First-principles data

Crystal & Case & Functional & Remark & Result \\
\hline
bare Mo(110) & surface Mo atom (bonded to 10 Mo, and to Hf of the adsorbate; 0.1 Å below the adsorbate-free surface's top heavy atom) beside intact adsorbed Hf(OtBu)4, coverage 0.65 per nm² & r2SCAN ΔSCF on r2SCAN+rVV10 geometries & its lab check passed, but had no case like this & core-level Mo 3d5/2 binding energy (from the Fermi level, calibrated to one measured line) 227.40 eV; core-level Mo 3d5/2 binding-energy shift (relative to the substrate's own line) -0.49 eV; initial-state part of the Mo 3d5/2 shift (relative to the substrate's own line) -0.47 eV; final-state (screening) part of the Mo 3d5/2 shift (relative to the substrate's own line) -0.02 eV \\
clean InP(110) surface & Mo atom (bonded to 6 F, and to P of the surface) of intact adsorbed MoF6, coverage 0.68 per nm² & r2SCAN ΔSCF on r2SCAN+rVV10 geometries & its lab check passed, but had no case like this; its calibration, in a metal, may not carry over; less sure, as electrons probably drifted into a level that the hole pulls down; functionals disagree widely; less sure for a transition metal in a compound & core-level Mo 3d5/2 binding energy (from the vacuum level of the adsorbate-free surface, calibrated to one measured line) 237.84 eV \\
Co(0001) (clean surface) & Mo atom (in Cl2Mo; bonded to 2 Cl, and to 4 Co of the surface) of the adsorbed product of the step MoCl3* → MoCl2* + Cl* (earlier: MoCl5 dissociates at its bond to Cl, then the fragment gives Cl to the face), coverage 1.19 per nm² & r2SCAN ΔSCF on r2SCAN+rVV10 geometries & its lab check passed, but had no case like this; its calibration, in a metal, may not carry over; the product may have lower forms; about the mean of a spin-split line; may include a change of magnetic state; less sure for a transition metal in a compound & core-level Mo 3d5/2 binding energy (from the Fermi level, calibrated to one measured line) 227.78 eV \\
Mo(110)/a-Al₂O₃/Mo(110) stack with 6.2 extra O atoms per nm² & Mo atom (bonded to 1 O at 2.06 Å and 9 Mo at 2.59 to 3.24 Å; 4.3 Å from the defect's centre; in the electrode's outer plane) at N on O's site (1.0 Å outside the electrode's outer plane) in a stack & r2SCAN ΔSCF & atoms' shifts narrowly missed their lab check; one small model of the interface; the stack has a lower, rebuilt form; includes a wider rearrangement of the stack; atoms move off their sites & core-level Mo 3d5/2 binding energy (from the Fermi level, calibrated to one measured line) 227.99 eV; core-level Mo 3d binding-energy shift (relative to the mean line inside the electrode without the defect) -0.08 eV \\
wurtzite ZnO(101̄0) bearing 11.9 F per nm² after fluorination & Mo atom (bonded to 6 F, and to O of the surface) of intact adsorbed MoF6, coverage 0.75 per nm² & r2SCAN ΔSCF on r2SCAN+rVV10 geometries & its lab check passed, but had no case like this; the surface is metastable, as it has a lower form; partly dissociated, with a bond stretched by over 18%; its calibration, in a metal, may not carry over; at best metastable, as a reacted form is lower; a bond of the surface opens; less sure, as electrons probably drifted into a level that the hole pulls down; functionals disagree widely; less sure for a transition metal in a compound & core-level Mo 3d5/2 binding energy (from the vacuum level of the adsorbate-free surface, calibrated to one measured line) 241.10 eV \\
surface-fluorinated (1̄11)-oriented monoclinic HfO₂ (fluorine areal density 18.3 nm⁻²) & Mo atom (bonded to 6 F) of intact adsorbed MoF6, coverage 0.76 per nm² & HSE06 ΔSCF on r2SCAN+rVV10 geometries & its lab check passed, but had no case like this; the surface is metastable, as it has a lower form; its calibration, in a metal, may not carry over; a bond of the surface opens; less sure, as electrons probably drifted into a level that the hole pulls down; functionals disagree widely; less sure for a transition metal in a compound & core-level Mo 3d5/2 binding energy (from the vacuum level of the adsorbate-free surface, calibrated to one measured line) 243.99 eV \\
Cu(110) (clean surface) & Mo atom (in Cl4Mo; bonded to 4 Cl, and to 5 Cu of the surface) of the adsorbed product of the step MoCl5 → MoCl4* + Cl*, coverage 0.93 per nm² & RPBE ΔSCF on r2SCAN+rVV10 geometries & its lab check passed, but had no case like this; its calibration, in a metal, may not carry over; the product may have lower forms; about the mean of a spin-split line; less sure for a transition metal in a compound & core-level Mo 3d5/2 binding energy (from the Fermi level, calibrated to one measured line) 228.06 eV \\
clean monoclinic ZrO₂(001) surface & Mo atom (in ClMoO2; bonded to 2 O and Cl, and to 2 O of the surface) of reacted MoO2Cl2 (split into ClMoO2 (on O and Zr) and Cl (on Zr)), coverage 0.93 per nm² & r2SCAN ΔSCF on r2SCAN+rVV10 geometries & its lab check passed, but had no case like this; the surface is metastable, as it has a lower form; its calibration, in a metal, may not carry over; other products may be lower; less sure, as electrons probably drifted into a level that the hole pulls down; functionals disagree widely; less sure for a transition metal in a compound & core-level Mo 3d5/2 binding energy (from the vacuum level of the adsorbate-free surface, calibrated to one measured line) 238.31 eV \\
AlN(10-10), with one F on each top Al and one H on each top N & Mo atom (bonded to 2 O and 2 Cl, and to 2 F of the surface) of intact adsorbed MoO2Cl2, coverage 1.08 per nm² & HSE06 ΔSCF on r2SCAN+rVV10 geometries & its lab check passed, but had no case like this; its calibration, in a metal, may not carry over; functionals disagree widely; less sure for a transition metal in a compound & core-level Mo 3d5/2 binding energy (from the vacuum level of the adsorbate-free surface, calibrated to one measured line) 239.19 eV \\
F-covered anatase TiO₂(101) surface with 5.2 nm⁻² terminal and 5.2 nm⁻² bridging F & Mo atom (in Cl2MoO2; bonded to 2 O and 2 Cl, and to 2 F of the surface) of reacted MoO2Cl2 (turned into Cl2FMoO2 (with F from the slab, on F and Ti)), coverage 0.86 per nm² & HSE06 ΔSCF on r2SCAN+rVV10 geometries & its lab check passed, but had no case like this; its calibration, in a metal, may not carry over; other products may be lower; less sure, as electrons probably drifted into a level that the hole pulls down; functionals disagree widely; less sure for a transition metal in a compound & core-level Mo 3d5/2 binding energy (from the vacuum level of the adsorbate-free surface, calibrated to one measured line) 240.86 eV \\
amorphous InGaZnO₄ with 6.9 OH groups/nm² & Mo atom (in a molecule with no bond to the surface; bonded to 6 C) of intact adsorbed Mo(CO)6, coverage 0.86 per nm² & PBEsol ΔSCF on r2SCAN+rVV10 geometries & its lab check passed, but had no case like this; one small patch, and a learned potential made the glass; the surface is metastable, as it has a lower form; its calibration, in a metal, may not carry over; less sure for a transition metal in a compound & core-level Mo 3d5/2 binding energy (from the vacuum level of the adsorbate-free surface, calibrated to one measured line) 233.56 eV \\
bare hexagonal La2O3(0001) & Mo atom (bonded to 6 C) of intact adsorbed Mo(CO)6, coverage 0.83 per nm² & PBEsol ΔSCF on r2SCAN+rVV10 geometries & its lab check passed, but had no case like this; its calibration, in a metal, may not carry over; a bond of the surface opens; a little less sure, as it converged slowly; less sure for a transition metal in a compound & core-level Mo 3d5/2 binding energy (from the vacuum level of the adsorbate-free surface, calibrated to one measured line) 232.53 eV \\
Mo(110)/m-HfO₂(010)/Mo(110) MIM structure with 5.6 added oxygen atoms per nm² & Mo atom (bonded to 1 O at 2.03 Å, 8 Mo at 2.51 to 3.23 Å and 1 Y at 3.56 Å; bonded to the added Y; in the electrode's outer plane) at Y on Hf's site (3.0 Å into the monoclinic HfO2(010) from the electrode's outer plane) in a stack & r2SCAN ΔSCF & atoms' shifts narrowly missed their lab check; one small model of the interface; atoms move off their sites & core-level Mo 3d5/2 binding energy (from the Fermi level, calibrated to one measured line) 227.89 eV; core-level Mo 3d binding-energy shift (relative to the mean line inside the electrode without the defect) -0.24 eV \\